Within r2SCAN+rVV10, the etch reaction FeCl2(s) + 2 NH3(g) → FeCl2(NH3)2(g) of bulk FeCl2 in C2/m is found to have an overall reaction energy per atom removed of -0.02 eV.

The reaction Zr* + 4 F* + 2 HCl(g) → Zr vacancy + ZrF2Cl2(g) + 2 HF(g) at a top Zr atom (originally bonded to 6 F; already out on the surface, 6.4 Å from its lattice site) on surface-fluorinated monoclinic ZrO$_{2}$($\bar{1}$11) (F coverage: 18.0 atoms/nm²) (in a rebuilt form of the surface, 1.33 nm² cell) was studied in rev-vdW-DF2//r2SCAN+rVV10 (remark: r2SCAN+rVV10 missed its lab check on which materials etch; the surface has many rebuilt forms, and lower ones may exist; the surface is metastable, as it has a lower form), where its overall reaction energy per atom removed equals 2.47 eV.

The etch reaction ZnF2(s) + 2 Htfac(g) → Zn(tfac)2(g) + 2 HF(g) (tfac = trifluoroacetylacetonate) of ZnF$_{2}$ bulk phase in P42/mnm was studied in r2SCAN+rVV10, where its overall reaction energy per atom removed equals 1.68 eV.

The reaction Ga* + 3 F* + CO(g) → Ga vacancy + GaF3(CO)(g) at a top Ga atom (originally bonded to 5 F) on (01$\bar{1}$2) GaF$_{3}$ at the fivefold site (2.01 nm² cell) was studied in HSE06-D3(BJ)//r2SCAN+rVV10 (remark: not checked against measurements), where its overall reaction energy per atom removed equals 3.68 eV.